We ran HISS on Sr$_{3}$SSe$_{2}$ in P$\bar{3}$m1 and found that its atomic volume is 29.5 Å3/atom.